| Formula | Space group | Functional | Remark | Result |
|---|---|---|---|---|
| CaFe2HfO6 | R3, No. 146 | hybrid DFT (HSE06) | not the ground state | maximum phonon frequency at Γ (simulation cell) 682.8 cm^-1; highest spin moment of any atom 4.159 μ_B |
| BaHfP2 | R-3m | DFT (PBEsol) | - | near-Fermi-level density of states (DOS, window half-width ≈ 0.2 eV) 0.192 states/eV per atom; average Fermi velocity 5.635 10⁵ m/s |